DFT results

With r2SCAN, we obtain for Sr2Au3Sn4Ge in P-4m2 a magnitude of the Ge quadrupole coupling constant of 50.0 MHz and a highest Ge NQR frequency of 8.33 MHz.
With r2SCAN, we obtain for BaNiSi in Pnma a single-crystal elastic constant C44 of 25.1 GPa, a single-crystal elastic constant C55 of 22.9 GPa and a single-crystal elastic constant C66 of 9.2 GPa.
Calculations on Tl3Er2SbS6 in C2/m with r2SCAN+rVV10 yield an electron occupation of the 5p subshell per antimony atom of 2.2, an electron occupation of the 3p subshell per sulfur atom of 4.7 and a S 3p-band center vs. VBM (occupied states) of -2.67 eV.
Calculations on Ra2AcBiO6 in R-3 with r2SCAN yield a hole effective mass in the ab plane of 1.4 m_e and an effective hole mass along the crystallographic c axis of 1.4 m_e.
Calculations on CaYNi2Si4 in Amm2 with r2SCAN yield a single-crystal elastic constant C44 of 70.1 GPa, a single-crystal elastic constant C55 of 89.0 GPa and a single-crystal elastic constant C66 of 63.0 GPa.
With r2SCAN+U, we obtain for Li4FeHfO6 in C2 an E(VB) − E(VB−1) in the spin channel of the valence-band maximum of 0.89 eV.
Calculations on Pd2Cu2Au7 in Immm with r2SCAN yield a worst-axis ρ_0λ of 15.2 ×10⁻¹⁶ Ω m².
With r2SCAN, we obtain for Ti4GaAsN2 in P-6m2 a ratio of absorption cross-section to particle volume for a small sphere suspended in water at wavelengths of 400 to 700 nm of 14 μm²/μm³ and a ratio of absorption cross-section to particle volume for a small sphere suspended in water at wavelengths of 700 to 1350 nm of 5.2 μm²/μm³.